DFT results

PBEsol predicts that TiIrRuCu (#47) has a volume of 13.3 Å³ per atom.
r²SCAN+D3(BJ) gives Cu2SnCl6 (R3) (+3% biaxial strain in the (0001) plane) a volume of 23.9 Å³ per atom.
r2SCAN gives KIrS2 (R-3m) a volume of 23.9 Å³ per atom.
r²SCAN+rVV10 predicts that YPtAuAg (#119) has a volume of 18.4 Å³ per atom.